| Crystal | Space group | Theory | Remark | Result |
|---|---|---|---|---|
| EuP5O14 | P21/c, #14 | DFT (r2SCAN) | - | formation energy -2.4 eV/atom |
| Ba6Sb3O | Cmc21, #36 | hybrid DFT (HSE06) | - | theoretical bandgap energy 0.0 eV |
| ZrRuZn11 | C2/m, #12 | DFT (r2SCAN) | - | Zr-site Vzz -6.78 ×10²¹ V/m²; ηQ(Zr) 0.10; unsigned quadrupole coupling constant (QCC) of Zr 28.9 MHz; highest NQR transition frequency for Zr 8.64 MHz; Ru-site Vzz 2.79 ×10²¹ V/m²; ηQ(Ru) 0.18 |
| CaMg5Sn2 | Immm, #71 | DFT (r2SCAN) | - | electronic density of states N(EF) with SO coupling 0.34 per eV per atom |
| Sc3Ga5 | Cmcm, #63 | DFT (r2SCAN) | - | reflectance (λ = 450 nm) 50 %; reflectance (λ = 550 nm) 53 %; reflectance (λ = 633 nm) 54 %; reflectance (λ = 650 nm) 55 % |
| CoN2Se2 | C2/m, #12 | r²SCAN+rVV10 | elastically unstable | stiffness matrix element C11 75.6 GPa; stiffness matrix element C12 28.3 GPa; stiffness matrix element C13 6.8 GPa; stiffness matrix element C22 75.4 GPa; stiffness matrix element C23 6.0 GPa; stiffness matrix element C33 17.1 GPa |
| C14H16N2O6S2 | P21/c, #14 | r²SCAN+rVV10 | - | energy above the convex hull 209 meV per atom; cohesive energy 4.79 eV/atom; calculated density 1.57 g cm⁻³ |
| Mn2PdTe4 | Fd-3m, #227 | r²SCAN+rVV10 | - | ⟨q_Bader⟩(Mn) 0.87 e; ⟨q_Bader⟩(Pd) -0.19 e; ⟨q_Bader⟩(Te) -0.39 e |
| GdFeB4 | Pbam, #55 | DFT (r2SCAN) | - | density of states at the Fermi energy 0.20 per eV per atom |
| Th3Pt4 | R-3, #148 | DFT (r2SCAN) | - | width of the hyperbolic frequency range 0.00 eV; mean imaginary part of the interband dielectric function from 800 to 2500 nm 47 |
| HfMn11B | P1, #1 | DFT (r2SCAN) | - | Hf atomic magnetic moment μ(Hf) -0.11 μB |
| Ti5Co | P63/mmc, #194 | DFT (r2SCAN) | - | magnetization 0.013 T; spin polarization at the Fermi level 0.0 % |